Computed values

Q: What does MEAM (force field) give for MnCoNi<sub>6</sub> [C2/m] (remark: without LO-TO splitting)?
A: The highest Γ-point phonon frequency is 309 cm⁻¹.